First-principles data

Calculations on a Zn atom (bonded to 4 O; to 5 O without the defect; 2.35 Å from the defect) at an O vacancy (charge 0; the missing O was bonded to 1 In and 3 Zn; nearest metals In at 1.4 Å, Zn at 1.7 Å, Zn at 2.1 Å, Zn at 2.4 Å and Ga at 3.7 Å) in amorphous InGaZnO4 (cooled at 270 K/ps) with r2SCAN meta-GGA (remark: such values missed their lab check; a learned potential made the glass) yield a ⁶⁷Zn C_Q of 32.0 MHz and an electric field gradient asymmetry parameter of 0.68.

Calculations on the band of the Al-Cl stretch of Cl bonded to Al (one mode per cell) at the reacting site after the step HfCl4 → HfCl3* + Cl* on clean Al(111) (in-plane cell area of 1.1 nm²) with r2SCAN+rVV10 (remark: the product may have lower forms) yield an average bond length for the stretching mode of 2.175 Å and a longitudinal interatomic force constant (Cartesian IFC) of the bond of 9.9 eV/Å².

With RPBE, we obtain for a rhodium adatom on tantalum (100) (remark: the same calculation in r2SCAN+rVV10 missed its lab check on barriers) an activation energy for adatom hopping along the easiest direction of 1.850 eV and an adatom–substrate atom exchange barrier of 2.151 eV.

Calculations on a substrate-free layer, 1.07 nm thick, parallel to the (100) plane of Cu (space group Fm-3m, no. 225) (6-atomic-layer slab, ordered F adsorption on the top side at a coverage of 7.8 × 10¹⁴ atoms/cm², conduction along [001] at 300 K) with PBEsol on rescaled r2SCAN geometries (remark: not checked against measurements) yield a Sharvin conductance per unit width of 7.83 G₀/nm, an area-specific ballistic conductance G_bal/A of 0.568 ×10¹⁵ S/m², a (G_bal/A)/(G_bal/A)_bulk of 0.508, a bulk-normalized conductivity (CRTA, same τ as bulk) of 0.367 and a ballistic conductance relative to the clean film along the same crystal direction of 0.556.

Calculations on Al(C₂H₅)I₂ adsorbed on the Al-terminated θ-CuAl₂(001) surface with rev-vdW-DF2 yield a shortest aluminum-aluminum bond from adsorbate to surface of 2.57 Å, a nearest-neighbour I_ads–Al_surf distance of 2.81 Å, an intra-adsorbate Al–C bond length of 1.98 Å, a C–C bond length in the adsorbate of 1.54 Å and a maximum Al-I bond length within the adsorbate of 2.75 Å.

Calculations on C (space group Fd-3m, no. 227) (fully relaxed (110)[1-10] shear deformation) with r2SCAN meta-GGA yield an energy increase ΔE relative to the unsheared crystal at 40.2% shear strain of 1277.9 meV per atom, an energy increase ΔE relative to the unsheared crystal at 42% shear strain of 1371.0 meV per atom and an energy increase ΔE relative to the unsheared crystal at 45.5% shear strain of 1553.5 meV per atom.

Calculations on the etch step XeF2(g) → F (on 1 Si) + XeF (on 1 Si) (XeF2 breaking its Xe-F bond) on CoSi₂(111) (clean, Si-Co-Si termination) (surface area of 1.10 nm² per cell) with rev-vdW-DF2//r2SCAN+rVV10 (remark: not checked against measurements) yield a reaction energy relative to the separated reactants of -2.70 eV.

With DFT (PBEsol), we obtain for perovskite-structured KTaO₃ ((001) film, biaxial ε_∥ = +3%, SG Amm2, pc axes a ≤ b) (remark: not checked against measurements) a lattice constant a of 4.106 Å, a length of lattice vector b of 4.106 Å, a c-axis length of 3.931 Å, a V/f.u. of 66.28 Å³ and an avg. ∠M–X–M (X = anion linking MX₆ octahedra) of 171.9 °.

Calculations on the gas-phase reaction Al(CH3CH(CH3)O)(CH3)2 + cyclo[CH2SiH2CH2SiH2] → Al(CH2SiH2CH2SiH2OCH(CH3)2)(CH3)2 (second reactant: a molecular model of a carbosilane ring of two Si; surface modeled: a low-k organosilicate) with PW6B95-D3(BJ)//ωB97X-D3(BJ) (remark: not checked against measurements; another of the model's groups binds in the highest saddle, which may lie too low) yield an enthalpy of activation at 298 K (singlet pathway, from separated reactants) of -13.5 kJ/mol.

Calculations on the reaction SiH3Cl(g) → SiH2Cl* + H* (dissociative adsorption) at the two atoms of one dimer (bare Si and bare Si) on otherwise Cl-terminated Si(001)-(2×1) (in-plane supercell area of 2.36 nm²) with HSE06-D3(BJ)//r2SCAN+rVV10 with a ωB97M-V cluster correction (remark: not checked against measurements) yield a binding energy of the reactant to the surface (negative if bound) of -0.68 eV and a reaction energy ΔE (separated reactants → product) of -2.49 eV.

With LAK on r2SCAN geometries, we obtain for an In atom (bonded to 5 O; to 6 O without the defect; 2.56 Å from the defect) at an O vacancy (charge +2; the missing O was bonded to 3 In; nearest metals In at 2.3 Å, In at 2.6 Å, In at 2.6 Å, Zn at 2.9 Å and In at 2.9 Å) in amorphous oxide with a metal composition of In:Ga:Zn = 5:1:3 (remark: such values missed their lab check, which had only other elements; a learned potential made the glass) a QCC C_Q for In-115 of 222 MHz.

With HSE06 hybrid DFT, we obtain for a complex of a Zn vacancy defect and Ga substituting for Zn in OZn (charge 0, spin 1/2, about C1 symmetry, nucleus: Zn with 4 O at 1.94 to 2.00 Å, 2.0 Å from the atom with the most spin) (remark: the isotropic part lacks core polarization) an isotropic part of the zinc-67 hyperfine coupling of -19.0 MHz and a Zn-67 anisotropic HFCC A_dip (A∥ = A_iso + 2A_dip) of -1.78 MHz.

With PBEsol on rescaled r2SCAN geometries, we obtain for a substrate-free layer, 0.62 nm thick, parallel to the (111) plane of NiSi₂ (space group Fm-3m, no. 225) (6 atomic layers thick, terminated on each side by Si 0.78 Å above the next Ni plane before relaxation, ordered top-side O adsorption at 8×10¹⁴ atoms/cm²) a N(E_F) per atom of the conductor of 0.307 states/(eV atom).

Calculations on interstitial N in MgO with r2SCAN with HSE06 band edges (remark: a lower state may be missing; an unsure finite-size correction; the carriers may be the host's own; a charge may not be stable; the host's gap may be too narrow) yield a (3+/+) charge transition level above the VBM of 0.35 eV and a (3+/+) charge transition level below the CBM of 6.19 eV.

With rev-vdW-DF2, we obtain for SiH₂Cl₂_ads → SiH₂Cl_ads + Cl_ads on silicon-terminated Mo₃Si(110) (remark: not checked against measurements) a Δ_rE for separately adsorbed species of 0.11 eV.

Calculations on O substituting for P in zinc-blende AlP (1E20 defects/cm3 of charge -1, O relaxes away from the ideal site, phonon scattering by carriers not included) with r2SCAN + T-matrix and Boltzmann transport (remark: this method missed its lab check on dopants that give free carriers; the defect's scattering is probably a little low) yield a relative lowering of the 300 K lattice thermal conductivity of 53 % and a Δ(1/κ) at 300 K of 11 m K/kW.

With r2SCAN meta-GGA, we obtain for an O atom (bonded to 3 In; to 4 In without the defect; 2.74 Å from the defect) at interstitial H (charge -1; as a hydroxyl; nearest metals In at 2.4 Å, In at 2.5 Å, In at 2.6 Å, In at 2.9 Å and In at 3.1 Å) in amorphous oxide with a metal composition of In:Ga:Zn = 10:1:1 (remark: not checked against measurements; a learned potential made the glass; it may ionize in a larger cell; metals trap two of the electrons, and in HSE06 such forms are almost never as stable as charge +1; without the cell's charged background, about 0.2 eV higher per unit of positive charge; with the core hole its sign may differ) an O 1s binding energy shift without final-state effects, relative to the O average in the defect-free film of -0.82 eV and an initial-state O 1s core-level binding energy shift relative to the same atom in the defect-free structure of -0.65 eV.

With DLPNO-CCSD(T)/CBS//B3LYP-D4 plus ωB97M-V/SMD solvation, we obtain for the aqueous reaction H3PO4 + Sc(OH)2(OScF(OH)(H2O))(H2O) → ScF(OH)(OP(O)(OH)2)(H2O) + Sc(OH)3(H2O) (non-ionized species at 1 mol·L⁻¹ in pure water, solvent not modeled explicitly) (remark: checked against only a few measurements) a free-energy change ΔG from reactants to products at 25 °C of -14.6 kJ/mol.

With HSE06 (partly with r2SCAN force constants) + T-matrix and Boltzmann transport, we obtain for Pt substituting for Ga in monoclinic Ga₂O₃ (q = +1 defects on Ga(oct) sites at 1E20/cm³, excl. free-carrier scattering) (remark: the same calculation in r2SCAN missed its lab check on dopants that give free carriers; the longest shear waves are probably too slow) an avg. phonon-defect scattering rate (ΔM only, f = 1 THz) of 0.31 ns⁻¹.

With r2SCAN ΔSCF, we obtain for a complex of Mg substituting for Si and Ge substituting for Si in α-quartz O₂Si (charge -2, atom: Mg with 4 O at 1.88 to 1.92 Å, part of the defect) (remark: such values missed their lab check, which had only other elements; the frozen core may make Mg's shifts 10 to 20% too large) a Mg 2p binding energy minus that of magnesium substituting for silicon in charge state -2 of 0.11 eV, a Mg 2p initial-state CLS vs. Mg_Si (q = -2) of 0.16 eV and a final-state contribution to the Mg 2p core-level shift relative to Mg on the Si site in charge state -2 of -0.05 eV.

Calculations on the reaction OH(surface) + 1/2 Br2(g) → Br(surface) + 1/2 O2(g) + 1/2 H2(g) on hydroxylated anatase TiO2(001), with 4.7 terminal OH per nm², after replacing 3.1 OH per nm² by Br (1.28 nm² cell) with r2SCAN+rVV10 (remark: not checked against measurements) yield an integral reaction energy at this coverage, averaged from zero coverage of 1.86 eV.

Calculations on the RhSi(201) surface (space group Pnma, no. 62) (outer planes as cut: Si/Si/Rh/RhSi at depths of 0.0/0.4/0.7/1.0 Å, axes: 5.6 × 3.1 × 6.4 Å) with RPBE//rev-vdW-DF2 (remark: not checked against measurements) yield an E_surf (at mid-range chemical potentials) of 2.08 J m⁻².

With PBEsol ΔSCF on HSE06 geometries, we obtain for a Si atom (bonded to 1 O at 1.67 Å, 2 Si at 2.38 to 2.50 Å and 1 Ge at 2.46 Å; 1.3 Å from the defect's centre; 0.2 Å into the Si0.75Ge0.25 from the Si0.75Ge0.25/SiO2 interface at the channel's upper face) at an O vacancy (charge 0; at the Si0.75Ge0.25/SiO2 interface at the channel's upper face) in a stack of HfO₂/SiO₂/Si₀.₇₅Ge₀.₂₅(001) (channel strained to Si) (remark: atoms' shifts narrowly missed their lab check; one small model of the interface; the alloy is an ordered stand-in; the frozen core made Si's shifts 12% too large in test molecules) a shift in the silicon 2p core-electron binding energy from its mean inside the pristine Si₀.₇₅Ge₀.₂₅ of 1.16 eV, an initial-state component of the Si 2p binding-energy shift, referenced to the average peak position inside the pristine Si₀.₇₅Ge₀.₂₅ of 0.96 eV and a final-state contribution to the Si 2p binding-energy shift relative to the mean line inside defect-free Si₀.₇₅Ge₀.₂₅ of 0.20 eV.

Calculations on H at the 70° (10 -6 -4 1)/(8 -6 -2 -9) asymmetric GB in hcp Ru (lowest arrangement found, 3.97 solute atoms per nm²) with r2SCAN meta-GGA (remark: not checked against measurements) yield a Ē_seg per solute atom from the most stable bulk Ru site, negative if bound of -0.38 eV.